Simulation summary

Compound	Space group	Case	Theory	Remark	Result
In3P2Sb	I-4m2	(100) face, 8.8 Å thick film	GGA-PBE	-	electron affinity (EA) 4.09 eV
CuPSr	P6_3/mmc	Te incorporated on the P sublattice (Te_P), 1 out of 8	DFT-LDA	doubtful	density of states within about 0.4 eV of the Fermi energy 0.233 states/eV per atom
SnGeSb4Te8	C2/m	-	HSE06@PBE	doubtful: the step to a band edge, which was taken from another method's bands, may not hold here	computed direct gap Eg,dir 0.287 eV
AsY	-	(001)-oriented film, ~12 Å thick, outermost Y replaced by Lu	r²SCAN	-	computed E_gap 0.00 eV
HgSe	P3_221	(10-10) face, 8.7 Å thick film	GGA-PBEsol	doubtful: it includes the strain energy of another functional's geometry	surface energy γ 0.46 J/m2
Al2MgS2Se2	I4_1md	neutral Al self-interstitial (Al_i), 28-atom supercell, referenced to the pure elements	GGA-PBE	doubtful: it includes the strain energy of another functional's geometry	ΔEf 3.05 eV
Li2NbO6Ta	R-3	-	GGA-PBE	-	minimum optical phonon frequency ω_min at the Γ point (imaginary modes negative) -113.7 cm⁻¹
BiP2SnSr2	P4mm	-	r²SCAN	-	VRH shear modulus G 25.35 GPa; Hill Young's modulus EH 64.11 GPa; elastic stiffness constant C11 78.98 GPa; elastic stiffness constant C12 43.12 GPa; elastic stiffness constant C13 13.66 GPa; elastic stiffness constant C33 108.9 GPa
AlO3Sc	C2/m	(100) face, 12.5 Å thick film	r²SCAN	doubtful: it includes the strain energy of another functional's geometry	surface energy γ 0.69 J/m2
CaCuF4	I4/mcm	neutral Cu vacancy, 24-atom cell	DFT-LDA	doubtful: the moment doesn't fit the electron count, so bands are partly filled on this k-mesh	computed widest gap in the density of states around EF 4.612 eV; computed HOMO-LUMO gap 0.000 eV
GaAl2As3	P3m1	(11-20) surface, 6.0 Å film	DFT-LDA	-	ionisation energy 5.48 eV
CuO2Sn	P4mm	two-dimensional (2D) nanosheet, 3-layer-thick film	PBE+D3(BJ)	-	cleaving energy 0.40 J/m2
NiPt2Te3	-	(100)-oriented film, ~8 Å thick, indexed on the ordered crystal's axes, outermost Te replaced by S	GGA-PBE	doubtful	density of states within about 0.2 eV of the Fermi energy 0.368 states/eV per atom
Li3PS3Se	Cm	Br incorporated on the Se sublattice (Br_Se), 1 out of 8	DFT-LDA	-	cell length a 7.917 Å; unit-cell parameter b 7.788 Å; lattice constant c 6.272 Å; average distance from the impurity site to the 4 nearest atoms 2.522 Å; change in average atomic volume 0.641 %
CdCl6Hf	R3	-	PBE+D3(BJ)	-	bulk modulus B0 13 GPa
Co8Nb3	C2/m	-	DFT-LDA	-	density of states within about 0.4 eV of the Fermi energy 1.307 states/eV per atom; near-EF spin polarization -28.87 %; max. atomic spin moment ms 0.769 μ_B